[PBE0-D3(BJ)//ωB97X-D3(BJ)] the gas-phase dissociative ionization e⁻ + C2H5F → CH2FCH2 + H⁺ + 2 e⁻, parent molecule: fluoroethane: thermochemical threshold energy at 0 K = 17.84 eV
[HSE06 on r2SCAN geometries] amorphous InGaZnO4 quenched at 3 K/ps, In atom (bonded to 6 O at 2.07 to 2.29 Å), defect-free, quenched sample 3 (remark: such values missed their lab check, which had only other elements; a learned potential made the glass): quadrupole coupling C_Q of ¹¹⁵In = 211 MHz
[r2SCAN with spin–orbit coupling] cubic AlScAg2 (space group Fm-3m) (remark: not checked against measurements): electron-phonon coupling constant λ = 0.337, transport electron-phonon coupling constant λ_tr = 0.366, logarithmic average phonon energy ω_log = 11.6 meV
[HSE06 ΔSCF] nitrided SiO2/Si(001), Si atom (bonded to 1 O at 1.68 Å and 3 Si at 2.32 to 2.36 Å; 1.2 Å into the Si from the interface) in a stack (remark: atoms' shifts narrowly missed their lab check; one small model of the interface; the frozen core made Si's shifts 12% too large in test molecules): core-level Si 2p binding-energy shift (relative to the mean line inside the Si) = 0.80 eV
[r2SCAN+rVV10] pristine Mo(110), full inhibitor layer of CF3C2H4SH (bound by CF3C2H4SH → C3H4SF3* + ½ H2), 1.54 nm² cell, 5.9 molecules per nm² (remark: this method missed its lab check on layers' densities and losses; its electronic state is in doubt): mean reaction energy per molecule = -2.59 eV, reaction energy of putting back the most weakly held molecule = -2.22 eV
[r2SCAN+rVV10] amorphous SiO2 film surface with an areal OH density of 4.1/nm², inhibitor layer of butanethiol (bound by BuSH + OH* → C4H9S* + H2O), 1.45 nm² cell (remark: this method missed its lab check on layers' densities and losses; one patch of a glass that a learned potential made; the full layer is unfavourable at 200 °C and 100 Pa; the slab has a lower form; this layer may not form): saturation coverage (until sites run out or further molecules gain over 0.5 eV less than the first) = 3.4 molecules per nm²
[rev-vdW-DF2 with HSE06 band edges] B-Nb2O5 (space group C2/c), Ca on Nb's site, with the pure elements as reservoirs (remark: not checked against measurements): formation energy with Fermi level in mid gap = 3.84 eV, most stable charge with Fermi level in mid gap = -3 e
[r2SCAN+rVV10] (Mg, Ta) co-doped layered hexagonal AlN with 16.7% Mg and 8.33% Ta on the cation sites, layers held flat, clamped to the wurtzite phase's (0001) plane at +1% biaxial strain, one quasi-random Al36Mg8Ta4N48 cell: volume per cation site = 19.56 Å³, c/a ratio = 1.364, mean in-plane stress (positive if tensile) = -23.9 GPa